[r2SCAN+U] Li3Fe3TiO8 (space group R-3m): formation energy per atom = -2.16 eV/atom
[r2SCAN] Cr3O4(OH)2 (space group Cm): crystallographic density Dx = 4.47 g cm⁻³, E_hull (compound itself excluded from the hull) = 25 meV/atom, cohesive energy = 4.90 eV/atom, total DOS at the Fermi energy = 0.12 per eV per atom
[PET-OMat, anharmonic (SCPH), on a structure that the potential relaxed and DFT didn't] Ba2CrTaO6 (space group Fm-3m), temperature: 300: static ω_min in the supercell (SCPH, ML potential, T = 300 K) = 66 cm-1, SCPH static frequency of the lowest cell-doubling phonon at 300 K with an MLIP = 84 cm-1, anharmonicity measure σ including zero-point motion at 300 K from SCPH with a machine-learned potential = 0.20, vibrational free energy F_vib at T = 300 K (SCPH, ML potential) = 24.8 meV/atom, temperature above which the structure is dynamically stable by SCPH with a machine-learning interatomic potential = 0.0 K, degree of anharmonicity σ at 300 K from SCPH with a machine-learning interatomic potential, neglecting zero-point vibrations = 0.18
[HSE06] ordered Cs0.5Li0.5BF4 (space group R-3): average volume per atom = 14.9 Å³ per atom
[r2SCAN+rVV10] Heusler Co2TiSi: average volume per atom = 11.6 Å³ per atom
[r2SCAN] Sr2CrRuO6 (space group P4/mbm): theoretical band gap = 0.00 eV
[a fit to the RPA's screening (on r2SCAN's bands)] MgSiF6 (space group Fm-3m): range-separation parameter = 1.50 Å⁻¹
[r2SCAN] Na2IrAs (space group Cmcm): largest atom-resolved magnetic moment = 0.85 μ_B, net magnetization = 0.00 T, unsigned degree of spin polarisation at EF = 0.0 %, energy gain of the FM state over the most stable alternative spin configuration = -3 meV per magnetic atom
[r2SCAN] Sc2Ni2GeTe (space group R-3m): formation energy per atom = -0.85 eV/atom
[r2SCANh] TlAsO4 (space group I4_1/a): net spin moment = 0.00 μ_B/atom
[r2SCAN+U] rutile VO2: crystallographic density Dx = 4.67 g cm⁻³, E_hull (compound itself excluded from the hull) = -16 meV/atom [experiment: density 4.65 g/cm³ (C4 (rutile type))]
[r2SCAN+rVV10] KYZrS4 (space group P2_1/m): theoretical Eg^dir = 1.85 eV